With rev-vdW-DF2, we obtain for the band of the Hf-O stretch of OH bonded to Hf (mixed with the Hf-O stretch of O bonded to Hf and Ti; Hf-O stretch of OH bonded to Hf and Ti; one mode per cell) at the reacting site after the step Hf-O-H* + TiCl4 → Hf-O-TiCl3* + HCl (earlier: HfCl4 binds at O-H and loses Cl as HCl, then H2O replaces the grafted group's Cl with OH, releasing HCl (three times)) on hydroxylated α-cristobalite SiO2(101) (single silanols, 4.9 OH/nm²) (supercell cross-section 1.6 nm²) (remark: such values missed their lab check in r2SCAN+rVV10; the product may have lower forms; less sure, as it couples to atoms that were held) a harmonic wavenumber of 617 cm-1.